Within r2SCAN with HSE06 band edges, a nitrogen dopant on a sulfur site in BaCu6Ge2S8 [Pbcm] (site 4d at 0.42 0.77 0.25) (remark: further charges may be stable) is found to have a (1-/0) thermodynamic transition level above the valence band edge of 0.29 eV and a (1-/0) thermodynamic transition level below the conduction band edge of 1.80 eV.